Simulation summary

YFe<sub>2</sub>B<sub>2</sub> in I4/mmm, no. 139, -4.5% biaxial strain parallel to (100) by DFT-LDA -> DOS within ~0.2 eV of E<sub>F</sub> 0.741 states/eV per atom, degree of spin polarisation around E<sub>F</sub> -42.57 %, max. atomic spin moment m<sub>s</sub> 0.768 Bohr magnetons
ZrGeSi<sub>2</sub>O<sub>8</sub> in Cmm2, no. 35 by GGA-PBEsol -> electron band mass 0.49 m_e
Si7Ge in P-43m by GW (G0W0 from PBE) -> calculated min. direct gap 0.917 eV
AlGaMgO<sub>4</sub> in R3m, no. 160, external pressure of 6 GPa by GGA-PBEsol -> minimum optical phonon frequency ω<sub>min</sub> at the Γ point (imaginary modes negative) 129.4 1/cm, average ε<sub>∞</sub> 3.467, long-wavelength refractive index n<sub>∞</sub> averaged over polarisation directions 1.862, Δn (n<sub>e</sub> − n<sub>o</sub>) -0.003
ZrTi2N3 in Immm by GGA-PBE -> distance from Zr to its farthest first-shell neighbor 2.241 Å
LaPtBi (lanthanum platinum bismuthide) in F-43m, no. 216, lattice parameters set to LuPtBi values by PET-OMat-S (machine-learned potential) -> compression modulus 146 GPa
SnSi<sub>7</sub> in Pm, no. 6 by GGA-PBE -> average volume per atom 22.1 Å3/atom
MgSn5O6 in P4mm, -1.5% biaxial strain in the (001) plane by rev-vdW-DF2 -> out-of-plane strain normal to (001) 1.541 %
Au<sub>2</sub>Cu<sub>2</sub>InBi in I4mm, no. 107 by MACE-MPA-0 (machine-learned potential) -> second-order elastic constant C<sub>44</sub> 18.50 GPa, VRH Poisson's ratio 0.385, polycrystalline longitudinal sound velocity 2.908 km/s, speed of sound (shear waves, polycrystal) 1.259 km/s, Debye temperature (elastic) 156.8 K
Ge<sub>3</sub>Si in P6<sub>3</sub>mc, no. 186 by GFN1-xTB (tight binding) -> average volume per atom 23.7 Å3/atom
BeIBr in Ima2, no. 46 by GW (G0W0 from PBEsol) -> calculated min. direct gap 6.415 eV
AgCuAu<sub>2</sub>Sn<sub>2</sub> in Cmcm, no. 63 by GGA-PBEsol -> DOS within ~0.4 eV of E<sub>F</sub> 0.321 states/eV per atom